Mg2IrO4 in Imma
functional: r²SCAN
highest magnetic moment on any atom: 0.46 μB
energy advantage of parallel spin alignment over the best alternative arrangement: -14 meV per magnetic atom

orthorhombic Hf2FeAl3 in Pmna
functional: r²SCAN
highest magnetic moment on any atom: 2.34 μB
magnetization: 0.00 T
modulus of the electron spin polarization P(E_F): 0.00 %
energy advantage of parallel spin alignment over the best alternative arrangement: -109 meV per magnetic atom